When a vacuum-separated Hf0.5Zr0.5O2 (001) slab containing 6 cation planes and constructed from the non-centrosymmetric orthorhombic structure (space group Pca2_1) (polar axis c, Hf and Zr in alternate planes, 1×2 cell, with 2 × (OH⁻ added on the positive face and H⁺ added on the negative face), doped with 1 Ge for Hf per 53 Å² cell, dopants in the outermost cation layer at the polarization's positive face) is calculated with PBEsol on r²SCAN+rVV10 geometries (remark: not checked against measurements; sensitive to the arrangement of H), the ΔE_vac(doped) − ΔE_vac(undoped) with ΔE_vac taken as positive minus negative polar face is -0.04 eV. When a vacuum-separated HfO2 (001) slab containing 6 cation planes and constructed from the non-centrosymmetric orthorhombic structure (space group Pca2_1) (polar axis c, 1×2 cell, with 2 × (OH⁻ added on the positive face and H⁺ added on the negative face), doped with 1 Ti for Hf per 52 Å² cell, dopants in the outermost cation layer at the polarization's negative face) is calculated with r²SCAN on r²SCAN+rVV10 geometries (remark: not checked against measurements; sensitive to the arrangement of H), the ΔE_vac(doped) − ΔE_vac(undoped) with ΔE_vac taken as positive minus negative polar face is -0.02 eV. We ran r²SCAN on r²SCAN+rVV10 geometries on a vacuum-separated Hf0.5Zr0.5O2 (001) slab containing 6 cation planes and constructed from the non-centrosymmetric orthorhombic structure (space group Pca2_1) (polar axis c, Hf and Zr in alternate planes, 1×2 cell, with 2 × (OH⁻ added on the positive face and H⁺ added on the negative face), doped with 2 N for O and 1 O vacancy per 53 Å² cell, dopants in the outermost cation layer at the polarization's positive face) (remark: not checked against measurements; includes a lasting rearrangement of the host; sensitive to the arrangement of H) and found that its ΔE_vac(doped) − ΔE_vac(undoped) with ΔE_vac taken as positive minus negative polar face is 0.36 eV. When a vacuum-separated ZrO2 (001) slab containing 6 cation planes and constructed from the non-centrosymmetric orthorhombic structure (space group Pca2_1) (polar axis c, 1×2 cell, with 2 × (OH⁻ added on the positive face and H⁺ added on the negative face), doped with 1 Sr for Zr and 1 O vacancy per 53 Å² cell, dopants in the outermost cation layer at the polarization's negative face) is calculated with r²SCAN on r²SCAN+rVV10 geometries (remark: not checked against measurements; sensitive to the arrangement of H), the ΔE_vac(doped) − ΔE_vac(undoped) with ΔE_vac taken as positive minus negative polar face is -0.75 eV. We ran r²SCAN on r²SCAN+rVV10 geometries on a free-standing (001) film of 6 cation layers cut from polar orthorhombic (Pca21) HfO2 (polar axis c, 1×2 cell, with 2 × (OH⁻ added on the positive face and H⁺ added on the negative face), doped with 2 Dy for Hf and 1 O vacancy per 52 Å² cell, dopants in the outermost cation layer at the polarization's negative face) (remark: not checked against measurements; sensitive to the arrangement of H) and found that its ΔE_vac(doped) − ΔE_vac(undoped) with ΔE_vac taken as positive minus negative polar face is -0.10 eV. When a vacuum-separated HfO2 (001) slab containing 6 cation planes and constructed from the non-centrosymmetric orthorhombic structure (space group Pca2_1) (polar axis c, 1×2 cell, with 2 × (OH⁻ added on the positive face and H⁺ added on the negative face), doped with 2 La for Hf and 1 O vacancy per 52 Å² cell, dopants in the outermost cation layer at the polarization's negative face) is calculated with r²SCAN+rVV10 (remark: not checked against measurements; includes a lasting rearrangement of the host; sensitive to the arrangement of H), the ΔE_vac(doped) − ΔE_vac(undoped) with ΔE_vac taken as positive minus negative polar face is 0.43 eV. We ran LDA on r²SCAN+rVV10 geometries on a free-standing (001) film of 6 cation layers cut from polar orthorhombic (Pca21) Hf0.5Zr0.5O2 (polar axis c, Hf and Zr in alternate planes, 1×2 cell, with 2 × (OH⁻ added on the positive face and H⁺ added on the negative face), doped with 1 La for Hf and 1 interstitial H per 53 Å² cell, dopants in the outermost cation layer at the polarization's positive face) (remark: not checked against measurements; sensitive to the arrangement of H) and found that its ΔE_vac(doped) − ΔE_vac(undoped) with ΔE_vac taken as positive minus negative polar face is -0.56 eV. When a vacuum-separated HfO2 (001) slab containing 6 cation planes and constructed from the non-centrosymmetric orthorhombic structure (space group Pca2_1) (polar axis c, 1×2 cell, with 2 × (OH⁻ added on the positive face and H⁺ added on the negative face), doped with 2 Lu for Hf and 1 O vacancy per 52 Å² cell, dopants in the middle layers) is calculated with r²SCAN+rVV10 (remark: not checked against measurements; sensitive to the arrangement of H; its sign can depend on which middle layer the dopants took), the ΔE_vac(doped) − ΔE_vac(undoped) with ΔE_vac taken as positive minus negative polar face is -1.48 eV. We ran r²SCAN+rVV10 on a vacuum-separated HfO2 (001) slab containing 6 cation planes and constructed from the non-centrosymmetric orthorhombic structure (space group Pca2_1) (polar axis c, 1×2 cell, with 2 × (OH⁻ added on the positive face and H⁺ added on the negative face), doped with 1 Ta for Hf and 1 N for O per 52 Å² cell, dopants in the outermost cation layer at the polarization's positive face) (remark: not checked against measurements; includes a lasting rearrangement of the host; sensitive to the arrangement of H) and found that its ΔE_vac(doped) − ΔE_vac(undoped) with ΔE_vac taken as positive minus negative polar face is -0.56 eV. We ran r²SCAN+rVV10 on a free-standing (001) film of 6 cation layers cut from polar orthorhombic (Pca21) HfO2 (polar axis c, 1×2 cell, with 2 × (OH⁻ added on the positive face and H⁺ added on the negative face), doped with 2 Nd for Hf and 1 O vacancy per 52 Å² cell, dopants in the outermost cation layer at the polarization's negative face) (remark: not checked against measurements; sensitive to the arrangement of H) and found that its ΔE_vac(doped) − ΔE_vac(undoped) with ΔE_vac taken as positive minus negative polar face is 0.29 eV. We ran PBEsol on r²SCAN+rVV10 geometries on a vacuum-separated HfO2 (001) slab containing 6 cation planes and constructed from the non-centrosymmetric orthorhombic structure (space group Pca2_1) (polar axis c, 1×2 cell, with 2 × (OH⁻ added on the positive face and H⁺ added on the negative face), doped with 2 Sc for Hf and 1 O vacancy per 52 Å² cell, dopants in the outermost cation layer at the polarization's negative face) (remark: not checked against measurements; sensitive to the arrangement of H) and found that its ΔE_vac(doped) − ΔE_vac(undoped) with ΔE_vac taken as positive minus negative polar face is 0.02 eV. We ran r²SCAN+rVV10 on a free-standing (001) film of 6 cation layers cut from polar orthorhombic (Pca21) Hf0.5Zr0.5O2 (polar axis c, Hf and Zr in alternate planes, 1×2 cell, with 2 × (OH⁻ added on the positive face and H⁺ added on the negative face), doped with 1 Sr for Hf and 1 O vacancy per 53 Å² cell, dopants in the middle layers) (remark: not checked against measurements; the doped film is only metastable; sensitive to the arrangement of H; its sign can depend on which middle layer the dopants took) and found that its ΔE_vac(doped) − ΔE_vac(undoped) with ΔE_vac taken as positive minus negative polar face is -0.41 eV. When a free-standing (001) film of 6 cation layers cut from polar orthorhombic (Pca21) HfO2 (polar axis c, 1×2 cell, with 2 × (OH⁻ added on the positive face and H⁺ added on the negative face), doped with 1 N for O and 1 F for O per 52 Å² cell, dopants in the outermost cation layer at the polarization's positive face) is calculated with LDA on r²SCAN+rVV10 geometries (remark: not checked against measurements; includes a lasting rearrangement of the host; sensitive to the arrangement of H), the ΔE_vac(doped) − ΔE_vac(undoped) with ΔE_vac taken as positive minus negative polar face is -0.26 eV. We ran PBEsol on r²SCAN+rVV10 geometries on a free-standing (001) film of 6 cation layers cut from polar orthorhombic (Pca21) Hf0.5Zr0.5O2 (polar axis c, Hf and Zr in alternate planes, 1×2 cell, with 2 × (OH⁻ added on the positive face and H⁺ added on the negative face), doped with 1 Si for Hf per 53 Å² cell, dopants in the outermost cation layer at the polarization's negative face) (remark: not checked against measurements; includes a lasting rearrangement of the host; sensitive to the arrangement of H) and found that its ΔE_vac(doped) − ΔE_vac(undoped) with ΔE_vac taken as positive minus negative polar face is -1.30 eV. We ran LDA on r²SCAN+rVV10 geometries on a vacuum-separated HfO2 (001) slab containing 6 cation planes and constructed from the non-centrosymmetric orthorhombic structure (space group Pca2_1) (polar axis c, 1×2 cell, with 2 × (OH⁻ added on the positive face and H⁺ added on the negative face), doped with 1 Y for Hf and 1 interstitial H per 52 Å² cell, dopants in the outermost cation layer at the polarization's positive face) (remark: not checked against measurements; sensitive to the arrangement of H) and found that its ΔE_vac(doped) − ΔE_vac(undoped) with ΔE_vac taken as positive minus negative polar face is -0.59 eV. We ran r²SCAN on r²SCAN+rVV10 geometries on a free-standing (001) film of 6 cation layers cut from polar orthorhombic (Pca21) HfO2 (polar axis c, 1×2 cell, with 2 × (OH⁻ added on the positive face and H⁺ added on the negative face), doped with 1 Nb for Hf and 1 N for O per 52 Å² cell, dopants in the outermost cation layer at the polarization's positive face) (remark: not checked against measurements; includes a lasting rearrangement of the host; sensitive to the arrangement of H) and found that its ΔE_vac(doped) − ΔE_vac(undoped) with ΔE_vac taken as positive minus negative polar face is -0.56 eV. We ran r²SCAN on r²SCAN+rVV10 geometries on a vacuum-separated HfO2 (001) slab containing 6 cation planes and constructed from the non-centrosymmetric orthorhombic structure (space group Pca2_1) (polar axis c, 1×2 cell, with 2 × (OH⁻ added on the positive face and H⁺ added on the negative face), doped with 1 Mg for Hf and 1 O vacancy per 52 Å² cell, dopants in the outermost cation layer at the polarization's negative face) (remark: not checked against measurements; sensitive to the arrangement of H) and found that its ΔE_vac(doped) − ΔE_vac(undoped) with ΔE_vac taken as positive minus negative polar face is -0.11 eV. When a free-standing (001) film of 6 cation layers cut from polar orthorhombic (Pca21) ZrO2 (polar axis c, 1×2 cell, with 2 × (OH⁻ added on the positive face and H⁺ added on the negative face), doped with 1 Si for Zr per 53 Å² cell, dopants in the outermost cation layer at the polarization's positive face) is calculated with PBEsol on r²SCAN+rVV10 geometries (remark: not checked against measurements; sensitive to the arrangement of H), the ΔE_vac(doped) − ΔE_vac(undoped) with ΔE_vac taken as positive minus negative polar face is -0.04 eV. When a free-standing (001) film of 6 cation layers cut from polar orthorhombic (Pca21) HfO2 (polar axis c, 1×2 cell, with 2 × (OH⁻ added on the positive face and H⁺ added on the negative face), doped with 2 Sm for Hf and 1 O vacancy per 52 Å² cell, dopants in the outermost cation layer at the polarization's positive face) is calculated with PBEsol on r²SCAN+rVV10 geometries (remark: not checked against measurements; includes a lasting rearrangement of the host; sensitive to the arrangement of H), the ΔE_vac(doped) − ΔE_vac(undoped) with ΔE_vac taken as positive minus negative polar face is -0.31 eV. When a free-standing (001) film of 6 cation layers cut from polar orthorhombic (Pca21) HfO2 (polar axis c, 1×2 cell, with 2 × (OH⁻ added on the positive face and H⁺ added on the negative face), doped with 1 Al for Hf and 1 interstitial H per 52 Å² cell, dopants in the outermost cation layer at the polarization's negative face) is calculated with r²SCAN+rVV10 (remark: not checked against measurements; sensitive to the arrangement of H), the ΔE_vac(doped) − ΔE_vac(undoped) with ΔE_vac taken as positive minus negative polar face is -1.19 eV. When a vacuum-separated HfO2 (001) slab containing 6 cation planes and constructed from the non-centrosymmetric orthorhombic structure (space group Pca2_1) (polar axis c, 1×2 cell, with 2 × (OH⁻ added on the positive face and H⁺ added on the negative face), doped with 1 Ce for Hf per 52 Å² cell, dopants in the middle layers) is calculated with r²SCAN+rVV10 (remark: not checked against measurements; includes a lasting rearrangement of the host; sensitive to the arrangement of H; its sign can depend on which middle layer the dopants took), the ΔE_vac(doped) − ΔE_vac(undoped) with ΔE_vac taken as positive minus negative polar face is 0.20 eV. We ran r²SCAN on r²SCAN+rVV10 geometries on a vacuum-separated ZrO2 (001) slab containing 6 cation planes and constructed from the non-centrosymmetric orthorhombic structure (space group Pca2_1) (polar axis c, 1×2 cell, with 2 × (OH⁻ added on the positive face and H⁺ added on the negative face), doped with 2 Al for Zr and 1 O vacancy per 53 Å² cell, dopants in the outermost cation layer at the polarization's positive face) (remark: not checked against measurements; includes a lasting rearrangement of the host; sensitive to the arrangement of H) and found that its ΔE_vac(doped) − ΔE_vac(undoped) with ΔE_vac taken as positive minus negative polar face is 0.04 eV. We ran LDA on r²SCAN+rVV10 geometries on a vacuum-separated Hf0.5Zr0.5O2 (001) slab containing 6 cation planes and constructed from the non-centrosymmetric orthorhombic structure (space group Pca2_1) (polar axis c, Hf and Zr in alternate planes, 1×2 cell, with 2 × (OH⁻ added on the positive face and H⁺ added on the negative face), doped with 1 Ti for Hf per 53 Å² cell, dopants in the outermost cation layer at the polarization's negative face) (remark: not checked against measurements; sensitive to the arrangement of H) and found that its ΔE_vac(doped) − ΔE_vac(undoped) with ΔE_vac taken as positive minus negative polar face is -1.27 eV. When a free-standing (001) film of 6 cation layers cut from polar orthorhombic (Pca21) ZrO2 (polar axis c, 1×2 cell, with 2 × (OH⁻ added on the positive face and H⁺ added on the negative face), doped with 2 N for O and 1 O vacancy per 53 Å² cell, dopants in the outermost cation layer at the polarization's negative face) is calculated with LDA on r²SCAN+rVV10 geometries (remark: not checked against measurements; sensitive to the arrangement of H), the ΔE_vac(doped) − ΔE_vac(undoped) with ΔE_vac taken as positive minus negative polar face is -1.06 eV. We ran LDA on r²SCAN+rVV10 geometries on a vacuum-separated HfO2 (001) slab containing 6 cation planes and constructed from the non-centrosymmetric orthorhombic structure (space group Pca2_1) (polar axis c, 1×2 cell, with 2 × (OH⁻ added on the positive face and H⁺ added on the negative face), doped with 1 Si for Hf per 52 Å² cell, dopants in the outermost cation layer at the polarization's positive face) (remark: not checked against measurements; sensitive to the arrangement of H) and found that its ΔE_vac(doped) − ΔE_vac(undoped) with ΔE_vac taken as positive minus negative polar face is -0.22 eV.